First-principles data

1. BiNiBa2O6 (I4/mmm, no. 139): vdW-DF2 (remark: doubtful) mean density of states in a window of roughly ±0.4 eV centred on E_F 0.492 states/eV per atom